First-principles data

- Ni2Sc7Te2 [Imm2, #44], +3% uniaxial strain along [100], other dimensions held: PBEsol DOS near E_F (about ±0.4 eV) 0.987 states/eV per atom, strain energy per atom 7.305 meV atom⁻¹, σ (uniaxial, tension positive) 3.606 GPa
- SnRhHf [Pnma, #62]: HSE06 DOS near E_F (about ±0.4 eV) 0.450 states/eV per atom
- ReTiV2S8 [Pmm2, #25]: PBEsol+SOC DOS near E_F (about ±0.4 eV) 0.309 states/eV per atom, highest spin moment of any atom 0.766 μ_B, maximum on-site orbital magnetic moment (absolute value) 0.002 μ_B
- V7PdGe4 [P-3m1, #164], on the lattice of PdNi7Ge4: HSE06 DOS near E_F (about ±0.4 eV) 0.610 states/eV per atom
- Cu13Pd2 [P-1, #2], +1.5% biaxial strain in the (001) plane: GAM DOS near E_F (about ±0.4 eV) 0.308 states/eV per atom
- spinel Co2NiS4, -1% biaxial strain in the (001) plane: r2SCAN DOS near E_F (about ±0.4 eV) 0.527 states/eV per atom, strain energy per atom 2.339 meV atom⁻¹, mean biaxial stress (tension positive) -2.457 GPa
- W18O49 [P2/m], -0.75% biaxial strain in the (001) plane: MS-PBEl DOS near E_F (about ±0.4 eV) 0.184 states/eV per atom
- CuCo7Ta3Nb [P3m1, #156]: r2SCAN DOS near E_F (about ±0.4 eV) 1.068 states/eV per atom, spin polarisation near the Fermi level -1.64 %, highest spin moment of any atom 1.533 μ_B
- W3VS4Te4 [Pm, #6]: SOGGA DOS near E_F (about ±0.4 eV) 0.324 states/eV per atom
- CuMnWReTa4 [Pmm2, #25]: WC DOS near E_F (about ±0.4 eV) 0.572 states/eV per atom
- Al2Ru2TaGe [I4/mmm, #139]: HSE06 DOS near E_F (about ±0.4 eV) 0.281 states/eV per atom
- Fe2Co7Pd3 [Cm]: HSE12s DOS near E_F (about ±0.4 eV) 0.277 states/eV per atom, spin polarisation near the Fermi level -26.47 %, highest spin moment of any atom 3.582 μ_B
- ordered ZrS0.2Se0.8Te [P3m1, #156]: N12 DOS near E_F (about ±0.4 eV) 0.317 states/eV per atom
- Pd9Re2Zr [P4/mmm, #123]: PBEsol DOS near E_F (about ±0.4 eV) 0.909 states/eV per atom, spin polarisation near the Fermi level -0.95 %, highest spin moment of any atom 1.507 μ_B
- Sn3CuAgPd7 [Imm2, #44], on the lattice of Ni7AgCuSn3: PBEsol DOS near E_F (about ±0.4 eV) 0.324 states/eV per atom
- BiLa2Te [Fddd, #70]: HSEsol DOS near E_F (about ±0.4 eV) 0.409 states/eV per atom
- ZnSn5Se3Te3 [P3m1, #156]: HSE06 DOS near E_F (about ±0.4 eV) 0.093 states/eV per atom
- Ag10Te4SeS [C2]: SOGGA11 DOS near E_F (about ±0.4 eV) 0.393 states/eV per atom
- ordered La4WTe2Se0.5S0.5 [C2/m, #12], on the lattice of La8Sb2Te4SeS: PBEsol DOS near E_F (about ±0.4 eV) 0.869 states/eV per atom, isotropic shear modulus μ (Hill approximation) 24.51 GPa, Young's modulus (Voigt–Reuss–Hill average) 63.27 GPa, Poisson's ratio (Voigt–Reuss–Hill average) 0.291, speed of sound (longitudinal, polycrystalline) 3.448 km/s, v_t (polycrystal) 1.873 km/s
- AuLiNaF6 [P-31c, #163], on the lattice of NaLiCuF6: r2SCAN (remark: doubtful: the average over energy may be far from the value at the Fermi level itself, and can even change the other way) DOS near E_F (about ±0.4 eV) 0.609 states/eV per atom
- WNbS3Se [P3m1, #156]: GFN1-xTB (tight binding) (remark: doubtful: it relaxed to a cell whose proportions differ from the given one's by over 8%) DOS near E_F (about ±0.4 eV) 0.538 states/eV per atom
- InNi4 [Immm], spins ferromagnetic: BLYP DOS near E_F (about ±0.4 eV) 1.240 states/eV per atom, spin polarisation near the Fermi level -35.63 %, highest spin moment of any atom 0.456 μ_B
- VCrB4 [Pmma], on the lattice of VWB4: AM05 DOS near E_F (about ±0.4 eV) 0.563 states/eV per atom, spin polarisation near the Fermi level 24.92 %, highest spin moment of any atom 1.515 μ_B
- ZrNbCAs [P-3m1], +2.4% biaxial strain in the (10-10) plane: mTASK DOS near E_F (about ±0.4 eV) 0.338 states/eV per atom